Calculated properties

Calculations on La2SiO5 [P21/c] with DFT-HSE06 yield a calculated smallest valence-to-conduction band separation at the same k-point of 6.27 eV, a ρ<sub>calc</sub> of 5.45 g cm⁻³ and an energy relative to the most stable decomposition products of -35 meV per atom.
With DFT-HSE06, we obtain for antimony thiophosphate [P-1, No. 2] a calculated smallest valence-to-conduction band separation at the same k-point of 2.75 eV.
With DFT-HSE06, we obtain for rock salt barium monoselenide a calculated smallest valence-to-conduction band separation at the same k-point of 3.04 eV. Measurements on it find a smallest direct gap of 3.66 eV (NaCl structure, 2 K, at X).
With DFT-HSE06, we obtain for trigonal zirconium(IV) molybdate [P-31c, No. 163] a calculated smallest valence-to-conduction band separation at the same k-point of 4.58 eV.